Simulation summary

Formula & Space group & Case & Method & Remark & Surface energy [J/m²] \\
\hline
Zr2InAl (100) surface & I-4m2, tetragonal & film 8.3 angstroms in thickness & TM & doubtful: it includes the strain energy of another functional's geometry & 1.90 \\